Simulation summary

surface reaction CH<sub>3</sub>OH_ads → CH<sub>3</sub>_ads + OH_ads over Ir(211)
functional: rev-vdW-DF2
remark: this method missed its lab check
activation energy from the adsorbed reactant: 1.47 eV
saddle-point energy with respect to the gaseous reactant: 0.55 eV

baddeleyite-type HfO<sub>2</sub>, substitutional Y on the Hf site neighboring a missing O atom (Y<sub>Hf</sub>–v<sub>O</sub>), charge 0, spin 1/2, on the O site with 3 Hf at a mean 2.08 Å, about C1 symmetry, nucleus: O with 3 Hf at 2.04 to 2.18 Å, 3.73 Å from the atom with the most spin
functional: r2SCAN on HSE06 geometries
remark: in a test radical the isotropic part was over 25% off the all-electron value
Fermi contact hyperfine coupling a<sub>iso</sub> of ¹⁷O: -10.3 MHz
electron–nuclear dipolar coupling constant T for ¹⁷O (A∥ = A<sub>iso</sub> + 2T): -1.94 MHz

zincblende InP, substitutional Sn on the P site (Sn<sub>P</sub>), charge -1, no free-carrier scattering, 1e20 defects/cm³
functional: HSE06 (partly with r2SCAN force constants) + T-matrix and Boltzmann transport
remark: the same calculation in r2SCAN missed its lab check on dopants that give free carriers
LTC at 300 K with the defect modelled solely by its mass difference ΔM: 37.7 W/m·K

monoclinic (P21/c) HfO2 with Al on 6.25% of the cation sites, Ti on 3.12% of the cation sites and compensating vacancies on 1.56% of the O sites, stress-free, one quasi-random Hf29Al2TiO63 cell
functional: HSE06 on r2SCAN+rVV10 geometries
remark: not checked against measurements
highest occupied electronic level measured from that of the polar Pca2_1 structure, with energies lined up at the anions: 0.13 eV
conduction band minimum relative to that of the polar Pca21 phase (aligned at the anions): 0.03 eV

single chlorine atom on a perfect, unsupported hexagonal SiO<sub>2</sub> double layer, where it lands
functional: r2SCAN+rVV10
remark: within the noise
harmonic wavenumber ν̃ of the highest-frequency guest mode (rigid membrane): 67 cm-1
wavenumber of the guest's 2nd highest vibration in the harmonic approximation (sheet immobilised): 49 cm-1
harmonic wavenumber of the guest with the sheet held still (3rd highest mode, negative if imaginary): -38 cm-1

hydrogenated amorphous silicon carbonitride (a-SiCN:H, 39 at.% H, Si<sub>36</sub>N<sub>22</sub>C<sub>28</sub>H<sub>54</sub> cell), reaction Si-H + H2O → Si-OH + H2 of one molecule with one Si-H bond, lowest found in a search over such bonds
functional: PBE0-D3(BJ) on r2SCAN+rVV10 geometries
remark: barely checked against measurements; the glass is a bond-switching model; probably about 0.2 eV too low, to judge by coupled cluster on molecules
ΔE‡ (relative to the separated gas molecule and glass): 1.29 eV

a-InGaO (In:Ga = 3:1), In atom (bonded to 5 O; 3.64 Å from the defect) at an O vacancy holding one H (charge -1; as H on metal; the missing O was bonded to 3 In and 1 Ga; nearest metals In at 2.1 Å, Ga at 2.2 Å, In at 2.5 Å, In at 2.7 Å and In at 3.7 Å)
functional: DFT (r2SCAN)
remark: such values missed their lab check, which had only other elements; a learned potential made the glass; it may ionize in a larger cell; metals trap two of the electrons, and in HSE06 such forms are almost never as stable as charge +1
indium-115 quadrupolar coupling C_Q: 266 MHz
η (EFG): 0.28

rutile TiO2 with 1 Y for Ti and 1 F for O in 16 formula units, lowest arrangement found, stress-free, space group Cm, the ideal rutile cell's axes a ≤ b
functional: DFT (PBEsol)
remark: the same calculation in r2SCAN+rVV10 missed its lab check; the rutile cell can't hold a distortion that may lower it; functionals disagree on how polar it is; the cell is polar, so this may be a frozen ferroelectric's response; undoped rutile TiO2 comes out much too soft
soft-mode frequency (E ∥ a): 30 cm-1
soft TO mode frequency for E ∥ b: 30 cm-1
soft-mode frequency ω<sub>s</sub> in the c direction: 30 cm-1
proportion of the ionic dielectric response along a arising from the soft phonon: 0.51
fractional soft-mode contribution to ε<sub>ion</sub> along b: 0.51
relative weight of the soft mode in the phonon part of the permittivity (E ∥ c): 0.54

WSi<sub>2</sub> (tungsten silicide), [3-31] step on the (110) surface, C11b structure, unreconstructed, one layer high, from the vicinal (4 3 -3) surface with terraces 7.9 Å wide, for the W atom with 9 neighbours within 3.13 Å
functional: DFT (PBEsol)
outward displacement from the bulk position normal to the vicinal surface: -0.03 Å
mean signed deviation of bond lengths from their bulk values: -0.4 %
centre of the occupied d band (ε<sub>d</sub> − E<sub>F</sub>): -2.65 eV

a-GaZnO (Ga:Zn = 5:1), Ga atom (neighbours O at 1.85, 1.87, 1.88 and 1.89 Å; nearest metal Ga at 2.89 Å; 3.44 Å from the defect) at an O vacancy (charge +1; the missing O was bonded to 3 Ga; nearest metals Ga at 1.8 Å, Ga at 1.9 Å, Ga at 2.5 Å, Zn at 3.1 Å and Ga at 3.4 Å)
functional: DFT (r2SCAN)
remark: a learned potential made the glass; this form is never the stable one in HSE06
local s spin magnetization inside the PAW sphere: 0.005 electrons
l = 1 projected spin population in the atom's PAW augmentation sphere: 0.003 electrons
local d spin magnetization in the PAW sphere: 0.001 electrons

Ru(0001)-(1×1)-H with H in all fcc hollows, C atom (in C6H19N2Si, which has no bond to the surface; bonded to 3 H and Si; C-Si 1.87 Å) of reacted SiMe2(NMe2)2 (turned into C6H19N2Si (with H from the slab, with no bond to the surface)), coverage 0.99 per nm²
functional: r2SCAN on r2SCAN+rVV10 geometries
remark: other products may be lower
ground-state Bader charge of C: -0.77 e

gaseous NiI2, 10 Pa in 100 Pa of N2
functional: unimolecular rate theory on PBE0-D3(BJ)
remark: the same calculation in ωB97M-V missed its lab check on main-group rates; spin-orbit coupling is treated only roughly
log10 of the upper limit to the total single-step unimolecular decomposition rate in s⁻¹ at 100 °C: -22.3
log10 of the upper limit to the total single-step unimolecular decomposition rate in s⁻¹ at 200 °C: -15.5
log10 of the upper limit to the total single-step unimolecular decomposition rate in s⁻¹ at 300 °C: -11.0
log10 of the upper limit to the total single-step unimolecular decomposition rate in s⁻¹ at 400 °C: -8.0
lower bound on the temperature at which the total one-step unimolecular decomposition rate reaches 0.01 s⁻¹: 760 °C

Si<sub>28</sub>B<sub>6</sub>P<sub>4</sub>O<sub>75</sub> glass (a borophosphosilicate with Si, B and P in the atomic proportions 14:3:2), reaction Si-O + H2 → Si-H + H-O of one molecule with one Si-O bond, at one 1.61 Å bond picked for a low transition state, with the attacked Si bonded to 4 O, and the leaving O to 2 Si at an angle of 149° to the bond
functional: PBE0-D3(BJ) on r2SCAN+rVV10 geometries
remark: barely checked against measurements; the glass is a bond-switching model; other bonds change too; probably about 0.2 eV too low, to judge by coupled cluster on molecules
ΔE‡ (relative to the separated gas molecule and glass): 1.66 eV
reaction barrier measured from the molecule's most stable state beside the bond: 1.55 eV

gas-phase dissociative ionization e⁻ + iPrNH2 → iPr⁺ + NH2 + 2 e⁻, parent molecule: isopropylamine
functional: PBE0-D3(BJ)//ωB97X-D3(BJ)
thermodynamic energy threshold E<sub>thr</sub> at 0 K: 10.82 eV

Si<sub>0.5</sub>Ge<sub>0.5</sub>(100)-(2×1):Cl (one Cl per dimer atom), etch step (*Ge)2(*SiCl)GeCl + H(g) → (*Ge)(*SiCl)GeHCl + *Ge• (H• breaking the Ge-Ge back bond), at a site with one Ge that starts bonded to Cl at 2.16, Ge at 2.44, Ge at 2.45 and Si at 2.47 Å, whose 2.45 Å bond breaks, 1.22 nm² cell
functional: rev-vdW-DF2//r2SCAN+rVV10
remark: not checked against measurements; one random arrangement of the alloy
energy of reaction (infinitely separated reactants to product): -1.10 eV
E(product) − E(separated reactants) at the best site found: -1.17 eV

As_Se point defect in suspended monolayer 1T-ZrSe<sub>2</sub>
functional: rev-vdW-DF2
remark: depends on the cell's size; one charge is never the lowest in HSE06 (negative U); such values missed their lab check
donor level (+/0) above E<sub>v</sub>: -0.39 eV
donor level (+/0) below E<sub>c</sub>: 0.85 eV
CTL (+1/0) w.r.t. vacuum: -6.15 eV